self-trapped holes (a peroxide at charge +2) in amorphous Ga-Zn oxide (Ga:Zn = 5:1), charge +2, as a peroxide ion, with O bonded to Ga at 1.90 Å, Ga at 2.02 Å, and O bonded to Ga at 1.90 Å, Zn at 2.26 Å, Ga at 2.28 Å | r²SCAN (remark: a learned potential made the glass; the holes would rather be in the valence band) | O-O bond length: 1.465 Å | highest harmonic wavenumber of the defect's atoms, with the host held: 895 cm-1 | mean Bader charge of that O: -0.71 e
O₂_i molecule in a-In-Ga-Zn-O at an In:Ga:Zn atomic ratio of 5:1:3, charge -1, as a superoxide ion, with O bonded to Zn at 2.09 Å, Zn at 2.16 Å, and O bonded to In at 2.47 Å | r²SCAN (remark: a learned potential made the glass) | O-O bond length: 1.333 Å | highest harmonic wavenumber of the defect's atoms, with the host held: 1132 cm-1 | mean Bader charge of that O: -0.42 e